Calculated properties

Calculations on thermal ALD of Co on Co(0001) from Co(tmeda)Cl2, then O2, then CH3OH (doses: 10 Pa for 2 s then 100 Pa for 10 s then 100 Pa for 10 s, with 5 s purges, tmeda: tetramethylethylenediamine) with a mean-field microkinetic model on optB88-vdW//rev-vdW-DF2 (worse than guessing on published processes) (remark: this model missed its lab check; the model has no sink for the precursor's carbon, so any that stays limits growth; no growth of Co, with solid C favoured; that may be false, as this functional puts deposition too far uphill) yield a net GPC (Co, 100 °C) of 0.00 atoms/nm² and a net GPC (Co, 200 °C) of 0.00 atoms/nm².